DFT results

formula	symmetry	method	mean radius of the first coordination shell around the hydrogen site [Å]
RbAsH4	C2	PBEsol	1.688
HfSn2H8	C2/m	rev-vdW-DF2	1.998